Ir(CH<sub>2</sub>CHCHCH<sub>2</sub>)(ads) → Ir(CH<sub>2</sub>CHCHCH)(ads) + H(ads) on the Ir(100) surface was studied in harmonic transition-state theory on RPBE//rev-vdW-DF2, where its decadic logarithm of the forward rate coefficient in s⁻¹ at 200 °C equals 7.4, its decadic logarithm of the forward rate coefficient in s⁻¹ at 300 °C equals 8.4, its decadic logarithm of the forward rate coefficient in s⁻¹ at 400 °C equals 9.1 and its log10 of the backward rate constant in site⁻¹ s⁻¹ at 300 °C and unit coverages equals 7.3.